First-principles data

crystal, symmetry, method, formation energy per atom [eV/atom]
Ru2GeSi, "P21, No. 4", PET-OMAD-S (machine-learned potential), -0.51